formula & space group & system & functional & result \\
\hline
Nb4InGaB2 & P-6m2 & Cd substituting for In, 1 in 4 & r2SCAN & lattice parameter a 3.223 Å; c-axis lattice parameter 14.09 Å; mean dopant-site bond length (CN = 12) 3.135 Å; ΔV_atom/V_atom 0.034 % \\
Sr₂SiO₄ (strontium orthosilicate) & Fddd, #70 & - & PBEsol & Hill-averaged shear modulus GH 30.78 GPa; E_VRH 82.99 GPa; Poisson's ratio (Voigt–Reuss–Hill average) 0.348; polycrystalline longitudinal sound velocity 5.570 km/s; aggregate shear-wave velocity VS 2.690 km/s \\
AlZnAuTi & P2/m, #10 & - & PBEsol & K0 135 GPa \\
scheelite-type strontium chromate & - & - & MACE-MPA-0 (machine-learned potential) & C44 32.25 GPa; Poisson's ratio (Voigt–Reuss–Hill average) 0.311; polycrystalline longitudinal sound velocity 5.137 km/s; aggregate shear-wave velocity VS 2.689 km/s; ΘD (elastic) 368.0 K \\
B2 cobalt aluminide & - & Hf replacing Al, 12.5% Hf & MS-PBEl & D(E) averaged from about 0.4 eV below to about 0.4 eV above EF 0.387 states/eV per atom; spin polarisation near the Fermi level 55.23 %; maximum site-projected spin moment 0.322 μB \\
Hg₃ZnCd₂S₃Se₃ & Cm, #8 & - & r2SCAN & effective mass of electrons 0.05 m₀ \\
ZnPdF₆ (112̄0) surface & R3̄, #148 & 12.5 Å film & HSE06 & calculated energy band gap 2.79 eV \\
NbHf₄C₂N₃ (010) surface & Cm, #8 & 9.0 Å film & PBEsol & calculated energy band gap 0.00 eV \\
SiO₂ (silica) & I4̄2d, #122 & Cd replacing Si, 1 in 16 & LDA & net spin magnetic moment per cell 2 μB; maximum site-projected spin moment 0.291 μB \\
β-Mn-type Al₂Mo₃C & - & - & SevenNet-l3i5 (machine-learned potential) & formation energy per atom -0.23 eV atom⁻¹ \\
Pt2Ni2Cu2Al9 & P3m1 & neutral Ni interstitial, 45-atom cell & r2SCAN & D(E) averaged from about 0.4 eV below to about 0.4 eV above EF 0.227 states/eV per atom \\
MgHg2Zn2S5 & R3m & - & HSE06 & calculated widest DOS gap near the Fermi level EF 1.688 eV; calculated HOMO-LUMO gap 1.688 eV \\
ZnRhIrSi & F4̄3m, #216 & neutral Si on the Ir site, 64-atom cell & r2SCAN & average outward relaxation of the first-neighbor shell around the defect 0.022 Å; maximum change in position of a host atom 0.100 Å \\
Ir₃Hf₂Y₂ (101̄1) surface & R3̄m, #166 & 11.7 Å film & LDA & D(E) averaged from about 0.2 eV below to about 0.2 eV above EF 0.581 states/eV per atom \\
calcium titanate-type magnesium aluminate & - & Ni replacing Al, 1 in 20 & r²SCAN+rVV10 & energy of substitution 5.71 eV \\
MgLiKO₂ & C2/m, #12 & neutral O vacancy defect (5-fold site), 30-atom cell, from the pure elements & r2SCAN & E_form 6.84 eV \\
Be2Zn4SSe5 & P3m1 & neutral S-on-Se antisite (site 5 of 5), 48-atom cell & HSE06 & average outward relaxation of the first-neighbor shell around the defect -0.082 Å; maximum change in position of a host atom 0.095 Å \\
Li3NbO4 & P2/c & - & HSE06 & lattice parameter a 5.112 Å; b lattice parameter 6.006 Å; c-axis lattice parameter 5.100 Å \\
Sn₄Au₃Sr₂Ge & P4̄m2, #115 & neutral Ge on the Au site (5-fold site), 30-atom cell, from the pure elements & r2SCAN & E_form 1.35 eV \\
Sr2PtCu3As4 & P-4m2 & - & PET-MAD-S 1.6 (machine-learned potential) & formation energy per atom -0.62 eV atom⁻¹ \\
Co2PtNi2Al5 & P4/mmm & (110) surface, 8.0 Å film & r²SCAN+rVV10 & work function Φ 4.99 eV \\
SnPd₂Ca (100) surface & Pmmn, #59 & 11.4 Å film & r²SCAN-L & work function Φ 3.56 eV \\
Ge₃AsP₂ & C2/m, #12 & - & r²SCAN+D3(BJ) & lattice parameter a 16.02 Å; b lattice parameter 3.669 Å; c-axis lattice parameter 9.493 Å \\
Al₂SrAs₂ & R3̄m, #166 & neutral Sr vacancy defect, 35-atom cell & EV93 & calculated widest DOS gap near the Fermi level EF 0.438 eV; calculated HOMO-LUMO gap 0.000 eV \\